Crystal	Symmetry	Functional	Remark	Isotropic shear modulus μ (Hill approximation) [GPa]	Isotropic Young's modulus in the Voigt–Reuss–Hill (VRH) scheme [GPa]	Elastic constant C11 [GPa]	Elastic constant C12 [GPa]	Elastic constant C13 [GPa]	Elastic constant C33 [GPa]
NiCuAl2	R3m	EAM (force field)	doubtful: it relaxed to a cell whose proportions differ from the given one's by over 8%	29.87	79.78	120.4	57.90	56.12	150.0
Ba2Zr2Ge3O12	R-3	PET-OMat-S (machine-learned potential)	-	43.15	114.0	218.6	126.9	57.69	116.7